Calculated properties

AlNiY<sub>3</sub>S<sub>7</sub> (P6<sub>3</sub>, #173) (-1% biaxial strain in the (0001) plane) was studied in GGA-PBE (remark: not the ground state; doubtful), where its computed energy gap equals 0.00 eV.